| Crystal | Symmetry | Method | Mean bond length between the Hf site and its 7 nearest neighbours [Å] |
|---|---|---|---|
| TiHfSiGe | Pm | LDA | 2.701 |